compound & symmetry & functional & softest optical mode frequency at q = 0 (negative if unstable) [cm^-1] & average ε$_∞$ & long-wavelength index of refraction (isotropic average) & double refraction (n$_e$ − n$_o$) \\
\hline
BeZn3S3Se & P3m1 & DFT (PBEsol) & 51.08 & 6.051 & 2.460 & 0.040 \\
AlNaSe$_2$ & I$\bar{4}$2d & DFT (PBEsol) & 55.75 & 4.868 & 2.206 & -0.004 \\